Simulation summary

According to LDA, trigonal C1 N1 Nb1 Ta1 in No. 156 (2 + 2 superlattice) has a mean density of states in a window of roughly ±0.4 eV centred on E_F of 0.494 states/eV per atom.
At the PBEsol level, orthorhombic Co1 Mn1 Ni2 Pd2 Pt2 in No. 47 (2 + 2 superlattice) shows a mean density of states in a window of roughly ±0.4 eV centred on E_F of 1.150 states/eV per atom, a DOS spin polarization near E_F of -33.29 % and a maximum spin magnetic moment on a single atom of 3.521 μB.
At the PW91 level, AlB2-type TiB2 in No. 191 shows a mean density of states in a window of roughly ±0.4 eV centred on E_F of 0.133 states/eV per atom.
At the PBEsol level, tetragonal Ni1 Pd1 in No. 123 (3 + 3 superlattice) shows a mean density of states in a window of roughly ±0.4 eV centred on E_F of 1.490 states/eV per atom, a DOS spin polarization near E_F of -46.22 %, a maximum spin magnetic moment on a single atom of 0.705 μB, a directionally averaged bare plasma frequency of 5.905 eV, a ħω_p,ab of 6.088 eV and an intraband plasma energy for polarisation parallel to the c axis of 5.521 eV.
According to r2SCAN+rVV10, MoN in P63/mmc has a mean density of states in a window of roughly ±0.4 eV centred on E_F of 0.372 states/eV per atom.
According to LDA, monoclinic Ni1 Pd1 Te4 in No. 10 has a mean density of states in a window of roughly ±0.4 eV centred on E_F of 0.509 states/eV per atom.
At the r2SCAN level, trigonal N6 Nb1 Ti2 W1 Zr2 in No. 156 (1 + 1 superlattice) shows a mean density of states in a window of roughly ±0.4 eV centred on E_F of 0.432 states/eV per atom.
At the PBE level, hexagonal B1 Si2 Ta6 in No. 189 shows a mean density of states in a window of roughly ±0.4 eV centred on E_F of 0.842 states/eV per atom.